Simulation summary

r2SCAN with semicore states predicts that a Ga atom (bonded to 4 O at 1.83 to 1.90 Å) in amorphous InGaZnO4 of low density (5.24 g/cm³) (defect-free, quenched sample 7) (remark: such values missed their lab check; a learned potential made the glass) has a ⁷¹Ga NMR quadrupolar coupling parameter C_Q of -17.7 MHz.